We ran DFT-r2SCAN on substitutional tin on the gallium site in NbRhCoGa (space group F-43m) (1 in 8) and found that its lattice constant a is 6.129 Å, its mean distance from the doped site to its 8 nearest neighbours is 2.702 Å and its change in volume per atom is 1.432 %.
When substitutional gold on the silicon site in BaSi2 (space group P6/mmm) (12.5% Au) is calculated with DFT-r2SCAN, the lattice constant a is 4.194 Å, the lattice constant c is 5.080 Å, the mean distance from the doped site to its 3 nearest neighbours is 2.436 Å and the change in volume per atom is 2.745 %.
We ran MS1 on substitutional molybdenum on the yttrium site in tetragonal YC2 (1 in 16) (remark: doubtful: it includes the strain energy of another functional's geometry) and found that its substitution energy is 4.10 eV.
When the (110) surface of Ta5W4Al (space group P4/mmm) (4.6 Å film) is calculated with HSE12s, the work function is 4.84 eV.